Calculated properties

aluminium nitride (AlN), substitutional Y on the Al site (Y$_{\mathrm{Al}}$), charge +1, spin 1/2, about Cs symmetry, nucleus: N with 3 Al at 1.91 to 1.96 Å and 1 Y at 2.21 Å, with the most spin / r2SCAN on HSE06 geometries / quadrupole coupling eQVzz/h of ¹⁴N 3.78 MHz / net spin on the atom (in its Voronoi cell) 0.580 electrons